## Ga$_3$Mg$_2$SiY$_6$ (space group I4mm, No. 107), under biaxial strain of -1.6% in the (001) plane
MACE-MPA-0 (machine-learned potential) results
E$_{strained}$ − E$_{unstrained}$: 1.422 meV per atom
average of the two in-plane principal stresses (tension taken as positive): -0.499 GPa

## AuCu I, -2.4% uniaxial deformation along [001]
optB88-vdW results
remark: doubtful: the k-mesh, or the interpolation on it, may be too coarse
E$_{strained}$ − E$_{unstrained}$: 2.034 meV per atom
uniaxial stress (+ tensile, − compressive): -0.647 GPa

## ordered Mg$_{0.5}$Zn$_{0.5}$O (space group P4/mmm, No. 123), -3% uniaxial deformation along [110]
BEEF-vdW results
E$_{strained}$ − E$_{unstrained}$: 5.257 meV per atom
uniaxial stress (+ tensile, − compressive): -5.689 GPa

## CdZnHg2STe3 (space group Amm2), -2.4% biaxial strain in the (001) plane
Stillinger-Weber (force field) results
E$_{strained}$ − E$_{unstrained}$: 6.640 meV per atom
average of the two in-plane principal stresses (tension taken as positive): -1.485 GPa